First-principles data

Formula; Case; Functional; Remark; E_min for He ions to deliver the threshold recoil [eV]; E_min for Ne ions to deliver the threshold recoil [eV]; E_min for Ar ions to deliver the threshold recoil [eV]; E_min for Kr ions to deliver the threshold recoil [eV]; E_min for Xe ions to deliver the threshold recoil [eV]; Lowest primary electron energy able to impart the threshold recoil [keV]
Mo(110), with half a layer of O in threefold hollows (2×1), then modified (added F: 7.2 per nm²); recoil ejection of F from the surface, F bonded to 3 Mo atoms of the slab and 0.02 Å lower than the highest atom, initial velocity along the outward normal, 1.12 nm² supercell, T = 0 K; r²SCAN molecular dynamics; "this method missed its lab check on differences between elements' cohesive energies; from the kinematics of one elastic head-on hit from behind, so not a sputtering threshold"; 8.89; 5.12; 5.85; 8.48; 11.6; 42.5